{"compound": "(110)-oriented zinc orthoborate surface", "space_group": "P-1, #2", "system": "ZnO termination above Zn2O3", "method": "r2SCAN", "calculated gap at face [eV]": 2.91}
{"compound": "Ca2ZrTiSi2O10", "space_group": "P-1, #2", "system": "Li-for-Ca substitution", "method": "DD-RSH-CAM", "transition level above valence band (0/-1) [eV]": 2.56, "transition level below conduction band (0/-1) [eV]": 4.38}
{"compound": "B4 zinc(II) oxide", "system": "O vacancy adjacent to a Cu-for-Zn substitution", "method": "HSE06", "binding energy (positive if they attract) (Fermi level at the valence band's top) [eV]": 0.40, "binding energy (positive if they attract) (Fermi level at mid-gap) [eV]": 0.60, "binding energy (positive if they attract) (Fermi level at the conduction band's bottom) [eV]": 0.92, "binding energy (positive if they attract) (between neutral defects) [eV]": 0.16}
{"compound": "MgGa2TeSe3", "space_group": "P1", "system": "(001) surface, ending in half a plane of Ga over 2 Se, from the bulk band edges", "method": "r2SCAN+rVV10", "ionization potential [eV]": 6.56}